Simulation summary

GGA-PBEsol predicts that tungsten trisulfide (WS3) (space group P2_1/c) has a mean distance from the S site to its first shell of neighbours of 2.248 Å.
r2SCAN+D3(BJ) gives carbon disulfide (CS2) (space group C2/c) a mean distance from the S site to its first shell of neighbours of 1.552 Å.
r²SCAN gives RbKS6 (space group C2/m) a mean distance from the S site to its first shell of neighbours of 1.958 Å.
GGA-PBEsol gives Ba3MoS6 (space group C2/m) a mean distance from the S site to its first shell of neighbours of 2.382 Å.
HSE06 predicts that sodium hydrosulfide (NaHS) (space group P2_1/m) has a mean distance from the S site to its first shell of neighbours of 1.345 Å.
HSE06 predicts that Sn2S5 (space group C2/m) has a mean distance from the S site to its first shell of neighbours of 2.584 Å.
HSE06 gives scandium(III) sulfide (Sc2S3) (space group Pnma) (remark: doubtful: the result may have an error that comes from the set-up or the analysis) a mean distance from the S site to its first shell of neighbours of 2.684 Å.